1. MgZnO2 (R-3m), -2.4% uniaxial strain along [1-100], other dimensions held: rev-vdW-DF2 E(ε) − E(0) 5.453 meV atom⁻¹, σ_uniaxial (tensile > 0) -7.516 GPa
2. cerium iron cobalt germanide CeFeCoGe2 (I-4m2), (001) plane strained biaxially by +2%: DFT (PBEsol) E(ε) − E(0) 9.682 meV atom⁻¹, mean in-plane stress σ∥ (positive = tensile) 4.952 GPa
3. Ge3PbSe4 (Cm), (010) plane strained biaxially by +1%: DFT (PBEsol) E(ε) − E(0) 1.232 meV atom⁻¹, mean in-plane stress σ∥ (positive = tensile) 0.872 GPa
4. intermetallic Fe13Co3 (P4/mmm), under biaxial strain of +3% in the (001) plane, other dimensions fixed: SevenNet-0 (machine-learned potential) E(ε) − E(0) 31.83 meV atom⁻¹, mean in-plane stress σ∥ (positive = tensile) 13.93 GPa
5. BaBiO2Br (I4mm), -1% uniaxial strain along [110]: PBEsol+D3(BJ) E(ε) − E(0) 0.760 meV atom⁻¹, σ_uniaxial (tensile > 0) -1.149 GPa
6. ScTaO4 (Cmmm), +0.8% biaxial strain in the (001) plane: MACE-MPA-0+D3(BJ) (machine-learned potential) E(ε) − E(0) 1.718 meV atom⁻¹, mean in-plane stress σ∥ (positive = tensile) 2.834 GPa
7. rock-salt IK, uniaxial [110] strain of -0.5%: PET-MAD-S 1.6 (machine-learned potential) E(ε) − E(0) 0.043 meV atom⁻¹, σ_uniaxial (tensile > 0) -0.065 GPa
8. kesterite Cu2ZnSnSe4 (I-4), -1% biaxial strain in the (001) plane: DFT (PBE) E(ε) − E(0) 1.026 meV atom⁻¹, mean in-plane stress σ∥ (positive = tensile) -0.665 GPa
9. zirconium niobium nitride ZrNb2N3 (Immm), (001) plane strained biaxially by +2%: PET-MAD-S 1.6 (machine-learned potential) E(ε) − E(0) 9.598 meV atom⁻¹, mean in-plane stress σ∥ (positive = tensile) 6.602 GPa
10. gallium selenide GaSe, isolated sheet, biaxial in-plane strain ε = +1%: r2SCAN meta-GGA E(ε) − E(0) 1.869 meV atom⁻¹, average in-plane stress (tensile positive) 0.930 N/m
11. Mo2SSeTe2 (P3m1), (0001) plane strained biaxially by -1%: r2SCAN+rVV10 E(ε) − E(0) 3.007 meV atom⁻¹, mean in-plane stress σ∥ (positive = tensile) -2.068 GPa
12. L10 AuCu (P4/mmm), +1% biaxial strain in the (001) plane, other dimensions held: PET-OMat-S (machine-learned potential) E(ε) − E(0) 2.542 meV atom⁻¹, mean in-plane stress σ∥ (positive = tensile) 2.662 GPa
13. intermetallic SrGa2 (P6/mmm), +1.6% uniaxial deformation along [1-100], cell otherwise fixed: PET-OMAD-S (machine-learned potential) E(ε) − E(0) 1.803 meV atom⁻¹, σ_uniaxial (tensile > 0) 1.413 GPa
14. lead tin selenide Pb4SnSe5 (I4/mmm), (001) plane strained biaxially by +1.5%: PET-OMat-S (machine-learned potential) E(ε) − E(0) 4.549 meV atom⁻¹, mean in-plane stress σ∥ (positive = tensile) 1.589 GPa
15. Se2Te3Zn5 (R3m), (0001) plane strained biaxially by -1.2%: Stillinger-Weber (force field) E(ε) − E(0) 3.529 meV atom⁻¹, mean in-plane stress σ∥ (positive = tensile) -1.901 GPa
16. scandium indium aluminum nitride Sc2In3AlN6 (Fmmm), +0.75% shear deformation between [010] and [001]: r2SCAN meta-GGA E(ε) − E(0) 0.320 meV atom⁻¹, shear stress component 1.170 GPa